{"formula": "TiAuZn", "sg": "P-62m", "xc": "r2SCAN meta-GGA", "imaginary part of the interband dielectric function at 0.5 eV": 35, "imaginary part of the interband dielectric function at 0.75 eV": 33, "imaginary part of the interband dielectric function at 1 eV": 40, "imaginary part of the interband dielectric function at 1.25 eV": 41, "imaginary part of the interband dielectric function at 1.5 eV": 37, "imaginary part of the interband dielectric function at 2 eV": 25}
{"formula": "MgHfPt", "sg": "Pnma", "xc": "r2SCAN meta-GGA", "imaginary part of the interband dielectric function at 0.5 eV": 75, "imaginary part of the interband dielectric function at 0.75 eV": 40, "imaginary part of the interband dielectric function at 1 eV": 30, "imaginary part of the interband dielectric function at 1.25 eV": 21, "imaginary part of the interband dielectric function at 1.5 eV": 14, "imaginary part of the interband dielectric function at 2 eV": 12}
{"formula": "Sr2Cu3ZnGe4", "sg": "P-4m2", "xc": "r2SCAN meta-GGA", "imaginary part of the interband dielectric function at 0.5 eV": 66, "imaginary part of the interband dielectric function at 0.75 eV": 32, "imaginary part of the interband dielectric function at 1 eV": 22, "imaginary part of the interband dielectric function at 1.25 eV": 18, "imaginary part of the interband dielectric function at 1.5 eV": 13, "imaginary part of the interband dielectric function at 2 eV": 6.6}
{"formula": "RuPdGaAl", "sg": "Pmmm", "xc": "r2SCAN meta-GGA", "imaginary part of the interband dielectric function at 0.5 eV": 9.0, "imaginary part of the interband dielectric function at 0.75 eV": 15, "imaginary part of the interband dielectric function at 1 eV": 17, "imaginary part of the interband dielectric function at 1.25 eV": 16, "imaginary part of the interband dielectric function at 1.5 eV": 20, "imaginary part of the interband dielectric function at 2 eV": 16}
{"formula": "Ni6ZnAl5", "sg": "Cmmm", "xc": "r2SCAN meta-GGA", "imaginary part of the interband dielectric function at 0.5 eV": 11, "imaginary part of the interband dielectric function at 0.75 eV": 3.6, "imaginary part of the interband dielectric function at 1 eV": 3.0, "imaginary part of the interband dielectric function at 1.25 eV": 4.9, "imaginary part of the interband dielectric function at 1.5 eV": 5.4, "imaginary part of the interband dielectric function at 2 eV": 6.9}
{"formula": "CaY2Te3", "sg": "P-3m1", "xc": "r2SCAN+rVV10", "imaginary part of the interband dielectric function at 0.5 eV": 3.9, "imaginary part of the interband dielectric function at 0.75 eV": 2.4, "imaginary part of the interband dielectric function at 1 eV": 33, "imaginary part of the interband dielectric function at 1.25 eV": 14, "imaginary part of the interband dielectric function at 1.5 eV": 5.7, "imaginary part of the interband dielectric function at 2 eV": 2.2}
{"formula": "RhPtZn4Ge2", "sg": "P-6m2", "xc": "r2SCAN meta-GGA", "imaginary part of the interband dielectric function at 3 eV": 13, "imaginary part of the interband dielectric function at 5 eV": 11}
{"formula": "Ti3Rh4Ga", "sg": "Pmma", "xc": "r2SCAN meta-GGA", "imaginary part of the interband dielectric function at 3 eV": 24, "imaginary part of the interband dielectric function at 5 eV": 12}
{"formula": "YHf2Ga2", "sg": "P4/mbm", "xc": "r2SCAN meta-GGA", "imaginary part of the interband dielectric function at 3 eV": 11, "imaginary part of the interband dielectric function at 5 eV": 9.9}
{"formula": "Ti2NiIr2AuAl2", "sg": "P-4m2", "xc": "r2SCAN meta-GGA", "imaginary part of the interband dielectric function at 0.5 eV": 37, "imaginary part of the interband dielectric function at 0.75 eV": 29, "imaginary part of the interband dielectric function at 1 eV": 31, "imaginary part of the interband dielectric function at 1.25 eV": 32, "imaginary part of the interband dielectric function at 1.5 eV": 33, "imaginary part of the interband dielectric function at 2 eV": 24}
{"formula": "La2CuAu4Al3", "sg": "P-4m2", "xc": "r2SCAN meta-GGA", "imaginary part of the interband dielectric function at 0.5 eV": 97, "imaginary part of the interband dielectric function at 0.75 eV": 46, "imaginary part of the interband dielectric function at 1 eV": 33, "imaginary part of the interband dielectric function at 1.25 eV": 28, "imaginary part of the interband dielectric function at 1.5 eV": 21, "imaginary part of the interband dielectric function at 2 eV": 15}
{"formula": "Ba2PtCu6Ga", "sg": "R-3m", "xc": "r2SCAN meta-GGA", "imaginary part of the interband dielectric function at 3 eV": 7.8, "imaginary part of the interband dielectric function at 5 eV": 5.5}
{"formula": "Au8ZnSn2", "sg": "C2/m", "xc": "r2SCAN meta-GGA", "imaginary part of the interband dielectric function at 3 eV": 8.0, "imaginary part of the interband dielectric function at 5 eV": 4.8}
{"formula": "Cu3Si", "sg": "C2/m", "xc": "r2SCAN meta-GGA", "imaginary part of the interband dielectric function at 3 eV": 11, "imaginary part of the interband dielectric function at 5 eV": 7.5}
{"formula": "YGeBi", "sg": "Cmcm", "xc": "r2SCAN+rVV10", "imaginary part of the interband dielectric function at 3 eV": 16, "imaginary part of the interband dielectric function at 5 eV": 7.7}
{"formula": "Ni5AuGa4", "sg": "P4/mmm", "xc": "r2SCAN meta-GGA", "imaginary part of the interband dielectric function at 3 eV": 6.8, "imaginary part of the interband dielectric function at 5 eV": 8.4}
{"formula": "MnRhPdAl", "sg": "I-4m2", "xc": "r2SCAN meta-GGA", "imaginary part of the interband dielectric function at 0.5 eV": 10, "imaginary part of the interband dielectric function at 0.75 eV": 34, "imaginary part of the interband dielectric function at 1 eV": 47, "imaginary part of the interband dielectric function at 1.25 eV": 42, "imaginary part of the interband dielectric function at 1.5 eV": 28, "imaginary part of the interband dielectric function at 2 eV": 27}
{"formula": "Ca6CuIn5", "sg": "Cmmm", "xc": "r2SCAN meta-GGA", "imaginary part of the interband dielectric function at 3 eV": 8.1, "imaginary part of the interband dielectric function at 5 eV": 4.8}
{"formula": "TiRhIrCu", "sg": "F-43m", "xc": "r2SCAN meta-GGA", "imaginary part of the interband dielectric function at 3 eV": 24, "imaginary part of the interband dielectric function at 5 eV": 8.7}
{"formula": "La3Rh7As4", "sg": "C2/m", "xc": "r2SCAN meta-GGA", "imaginary part of the interband dielectric function at 3 eV": 14, "imaginary part of the interband dielectric function at 5 eV": 8.7}
{"formula": "CuAmOS", "sg": "P4/nmm", "xc": "r2SCAN meta-GGA", "imaginary part of the interband dielectric function at 3 eV": 4.9, "imaginary part of the interband dielectric function at 5 eV": 5.3}
{"formula": "Y2NiGa3", "sg": "Cm", "xc": "r2SCAN meta-GGA", "imaginary part of the interband dielectric function at 3 eV": 15, "imaginary part of the interband dielectric function at 5 eV": 9.5}
{"formula": "Ba2IrCuGa6", "sg": "R-3m", "xc": "r2SCAN meta-GGA", "imaginary part of the interband dielectric function at 0.5 eV": 70, "imaginary part of the interband dielectric function at 0.75 eV": 47, "imaginary part of the interband dielectric function at 1 eV": 26, "imaginary part of the interband dielectric function at 1.25 eV": 27, "imaginary part of the interband dielectric function at 1.5 eV": 21, "imaginary part of the interband dielectric function at 2 eV": 22}
{"formula": "TiTa5C3", "sg": "C2/m", "xc": "r2SCAN meta-GGA", "imaginary part of the interband dielectric function at 0.5 eV": 44, "imaginary part of the interband dielectric function at 0.75 eV": 31, "imaginary part of the interband dielectric function at 1 eV": 24, "imaginary part of the interband dielectric function at 1.25 eV": 19, "imaginary part of the interband dielectric function at 1.5 eV": 18, "imaginary part of the interband dielectric function at 2 eV": 19}